DFT results

crystal, symmetry, case, functional, density of states within about 0.4 eV of the Fermi level [states/eV per atom]
Ti6In2N, No. 123, "substitutional lead on the indium site, substitution level 1/8", r²SCAN+SOC, 1.097